Calculated properties

Q: What does r²SCAN give for N6 Si4 Sr1 (space group Cm, No. 8)?
A: The cell volume per atom is 11.8 Å3/atom.

Task: estimate the r2SCAN+rVV10 result for NdPt₂ (110) on a Ho₂O₃ (110) substrate (remark: this method failed a lab check: work of separation).
Answer: work of separation per unit area 1.91 J m-2

Task: estimate the r2SCAN+rVV10 result for PbI₂ (0001) [4H polytype] on a BaTe₃ (100) substrate, coincidence cell 2.
Answer: work of separation per unit area 0.187 J m-2, shortest film–substrate distance 3.74 angstrom and interface dipole -0.141 eV

Task: estimate the r2SCAN with hybrid band edges result for the a-PScO₄/GaN interface (remark: a learned potential made the glass).
Answer: valence band offset (barrier for holes) 1.62 eV

Q: What does r2SCAN+rVV10 give for Hf₃AlN (010) on a cubic C (111) substrate, coincidence cell 2?
A: The shortest film–substrate distance is 2.19 angstrom.

Task: estimate the r2SCAN+rVV10 result for PdTe₂ (0001) on a Li₂Te (111) substrate (remark: this method failed a lab check: work of separation).
Answer: work of separation per unit area 0.334 J m-2

Task: estimate the r2SCAN+rVV10 with HSE06 band edges result for the PdTe₂–1L-MoSe₂ interface (remark: this method failed a lab check: a barrier's change between two contacts, against spectra).
Answer: electron barrier height 0.916 eV and hole barrier height 0.889 eV

Q: What does r2SCAN+rVV10 give for tetragonal PbTiO₃ (100) on a PbZrO₃ (100) substrate?
A: The work of separation per unit area is 1.08 J m-2, the shortest film–substrate distance is 1.95 angstrom and the interface dipole is 0.606 eV.

Task: estimate the r2SCAN+rVV10 with HSE06 band edges result for SrO (100) contacted by LaCu₂ (0001) (remark: this method failed a lab check: a barrier's change between two metals on one substrate).
Answer: electron barrier height 1.47 eV and hole barrier height 3.30 eV

Task: estimate the r2SCAN+rVV10 result for cubic ZnS (110) on a CaF₂ (110) substrate.
Answer: work of separation per unit area 0.802 J m-2, shortest film–substrate distance 2.08 angstrom and interface dipole 1.96 eV

Task: estimate the dielectric-dependent PBE0 result for amorphous Si0.8Al0.2O1.9 on 4H-SiC (remark: a learned potential made the glass).
Answer: calculated insulator band gap 8.98 eV

Q: What does r2SCAN+rVV10 give for the W (110)–MoN-ended MoN (112̄0) interface?
A: The interface separation energy is 4.76 J m-2, the Wad (capped at 2γ_metal) is 4.76 J m-2, the Young–Dupré contact angle is 77.5 ° and the interfacial distance is 2.07 angstrom.

Task: estimate the r2SCAN+rVV10 with HSE06 band edges result for the monoclinic HfO₂ (111̄)/Ca₄Sb₂O (001) heterointerface.
Answer: band offset VBM(film) − VBM(substrate) -4.27 eV and band offset CBM(film) − CBM(substrate) 0.0356 eV

Task: estimate the r²SCAN result for Ca2 Hf3 Li1 O12 Y1 Zr1 (space group P4₁, No. 76).
Answer: calculated density 6.61 g/cm^3, E_hull (compound itself excluded from the hull) 45 meV per atom and E_coh per atom 7.01 eV per atom

Q: What does r2SCAN+rVV10 with HSE06 band edges give for Pm-3m Pd3Sn(111) on F-43m BAs(111)A, fit 3 (remark: this method failed a lab check: a barrier's change between two metals on one substrate)?
A: The electron barrier height is 1.25 eV and the hole barrier height is 0.504 eV.

Task: estimate the r2SCAN with HSE06 band edges result for a CaSn electrode on a-SiO₂ (remark: a learned potential made the glass; doubtful).
Answer: hole barrier height 6.09 eV